First-principles data

Within r²SCAN+rVV10, a free-standing (101) film of 8 cation layers cut from polar orthorhombic (Pca21) HfO2 (polar axis c, at +3% biaxial strain, bare) (remark: not checked against measurements; it may have no barrier to the lower form; only metastable; the k-mesh can miss a band edge) is found to have an ionisation potential at the positive polar surface of 5.04 eV, an ionization potential (IP) of the negative polar face of 6.49 eV, an E_vac − E_CBM at the positive polar face of 1.77 eV, an EA (negative polar face) of 3.22 eV and a computed electronic band gap (counting any surface states) of 3.27 eV.
The reaction O-H* + Ru(tmm)(CO)3 → O-Ru(CO)3(tmm·H)* (Ru(tmm)(CO)3 = tricarbonyl(trimethylenemethane)ruthenium) at a full inhibitor layer of octylphosphonic acid (bound by OctPO3H2 + OH* → PC8H18O3* + H2O; 0.7 per nm²) on methylated amorphous SiO₂ with 2.8 Si-CH₃/nm² and 1.4 OH/nm² (model of SiOCH) (surface cell area 1.45 nm²) was studied in HSE06-D3(BJ)//r²SCAN+rVV10 (remark: not checked against measurements; one patch of a glass that a learned potential made; the slab may have a lower form), where its E_TS − E(separated reactants) equals 1.99 eV, its E_a from the adsorbed state equals 2.71 eV, its change in transition-state energy on inhibition, inhibited minus uninhibited, most favourable site on each surface equals 1.55 eV and its ΔE, separated reactants → adsorbed products equals 1.00 eV.
An O atom (bonded to 1 Ga and 3 Zn; 3.71 Å from the defect) at interstitial H (charge +1; as a hydroxyl; nearest metals Zn at 2.3 Å, Ga at 2.5 Å, Zn at 2.6 Å, Ga at 2.7 Å and Zn at 3.4 Å) in InGaZnO₄ in the amorphous phase was studied in DFT-r2SCAN (remark: not checked against measurements; a learned potential made the glass; without the cell's charged background, about 0.2 eV higher per unit of positive charge; with the core hole its sign may differ), where its O 1s BE shift (initial state only) vs. mean O BE of the defect-free film equals 0.47 eV and its change in the atom's initial-state O 1s binding energy on introducing the defect equals 0.12 eV.
Within harmonic transition-state theory on r²SCAN+rVV10//rev-vdW-DF2, the reaction CHNH* → HCN* + H* on Ru(10-11) (remark: the same calculation in rev-vdW-DF2 missed its lab check on barriers) is found to have a log10 k_fwd (s⁻¹) at 200 °C of 2.7, a log10 k_fwd (s⁻¹) at 300 °C of 4.6, a log10 k_fwd (s⁻¹) at 400 °C of 5.9 and a log10 of the reverse rate constant in s⁻¹ at 300 °C, per site at unit coverages of 2.2.
the ligand redistribution WCl₅(g) + SiH(CH₃)₃(g) → WHCl₄(g) + SiCl(CH₃)₃(g) was studied in r²SCAN-D4//ωB97X-D3(BJ) (remark: not checked against measurements; strong spin-orbit coupling is left out), where its activation enthalpy at 298 K relative to the separated reactants on the doublet surface equals 27.8 kJ/mol.
Within r²SCAN+rVV10//rev-vdW-DF2, CH₂OH(ads) → CH₂(ads) + OH(ads) on ScSi(010) (Sc/Si termination, cell axes c < a < b) (remark: not checked against measurements; the program warned about an electronic state) is found to have an energy of reaction with all species adsorbed separately of -1.31 eV.
Magnesium on the aluminum site adjacent to an interstitial hydrogen atom (Mg_{Al}–Hᵢ) in α-alumina (net charge +2, spin quantum number 1, approx. C1 local symmetry) was studied in DD-PBE0 on HSE06 geometries, where its total net spin on aluminum atoms equals -0.04 electrons, its total net spin on hydrogen atoms equals 0.00 electrons, its total net spin on magnesium atoms equals 0.00 electrons and its total net spin on oxygen atoms equals 2.04 electrons.
a single Ru adatom on Cu(100) with Ag in a quarter of its top layer was studied in r²SCAN+rVV10 (remark: the added element's arrangement is assumed), where its d_min(adatom–Cu) at the saddle point of the lowest-energy hopping path equals 2.30 angstrom, its h_TS of the easiest hop (zero at the clean surface's outermost atom) equals 1.53 angstrom, its Bader charge in the transition state (TS) of the easiest hop equals 0.07 e and its adatom local spin magnetic moment, magnitude, by Hirshfeld analysis at the saddle of the minimum-barrier hop equals 2.62 μB.
Within DFT (LDA), wurtzite AlN alloyed with Y at 33.3% of the cation sites ((0001)-oriented film at -1% biaxial strain, single Al₃₂Y₁₆N₄₈ special quasirandom structure) (remark: not checked against measurements) is found to have an ε_⊥^S (static, E ⊥ c) of 10.67 and an ε_33^S (static) of 13.57.
Within a collision-limit estimate on CCSD(T)//PBE0-D3(BJ), the gas-phase reaction GeMe3(SiH3) → GeMe3 + SiH3 (remark: not checked against measurements) is found to have a log10 of an upper bound on the high-pressure rate constant in s⁻¹ at 200 °C of -15.7, a log10 of an upper bound on the high-pressure rate constant in s⁻¹ at 300 °C of -9.8 and a log10 of an upper bound on the high-pressure rate constant in s⁻¹ at 400 °C of -5.6.
Within DFT-PBEsol, rock-salt GaN doped with 16.7 at.% Sc (cation basis) (relaxed lattice parameters and positions (zero stress), one Ga₄₀Sc₈N₄₈ SQS, no configurational averaging) (remark: the same calculation in r2SCAN+rVV10 missed its lab check) is found to have a relative energy (wurtzite phase = 0) of 559.5 meV per formula unit.
Within ωB97M-V//r²SCAN+rVV10 with a CCSD(T) cluster correction, the reaction N-H* + Si(nPr)Cl3 → N-Si(nPr)Cl2* + HCl (first ligand exchange) on beta-Si₃N₄ (0001) surface, 6.0 NH₂/nm² + 6.0 NH/nm² (1.50 nm² supercell) (remark: not checked against measurements) is found to have a precursor-state adsorption energy before reaction (negative = bound) of -0.58 eV.
ZnO (P63mc) with Mo on 6.25% of the Zn sites (2.6×10²¹ cm⁻³) (periodic array of neutral dopants, at the undoped r2SCAN lattice, no spin-orbit coupling) was studied in HSE06 on r²SCAN geometries (remark: not checked against measurements; its carriers are neither clearly free nor bound), where its net magnetisation per impurity atom equals 3.31 μB, its on-site magnetic moment of molybdenum equals 2.46 μB and its contribution of Mo's neighbours to the magnetic moment equals 0.15 μB.
Mo(CO)6 adsorbed on 4H-SiC(0001), with one OH on each top Si atom (0.98 nm² cell) was studied in optB88-vdW//r²SCAN+rVV10 (remark: not checked against measurements; on the hexagonally stacked one of this polytype's two terraces), where its molecular adsorption energy, E(surface + molecule) − E(surface) − E(molecule) equals -0.50 eV.
the aqueous cleavage of the Si-N bond of Si(OH)2-NH in the ring Si(OH)2NH(SiH2NH) (a cluster model of silicon nitride) by OH⁻ (3 further explicit waters, etchant at 1 mol/L, an alternative to the lowest path found, direct path with no adduct) was studied in r²SCAN-D4/SMD//B3LYP-D4 (remark: this method missed its lab check; ωB97M-V's Si-N barriers are far below those from measured etch rates), where its largest free energy barrier at 25 °C measured from the reactants or any preceding minimum equals 44.5 kJ/mol.
Co on Si's site in diamond cubic Si (space group Fd-3m) (charge +1, no free-carrier scattering, 1e20 defects/cm³) was studied in PBEsol (partly with r²SCAN force constants) + T-matrix and Boltzmann transport (remark: the same calculation in r2SCAN missed its lab check on dopants that give free carriers; from a small supercell, whose images affect the defect strongly; sensitive to a small gap between the defect's levels), where its lattice thermal conductivity reduction at room temperature equals 44 % and its added lattice thermal resistivity Δ(1/κ_L) at room temperature equals 5.9 m K/kW.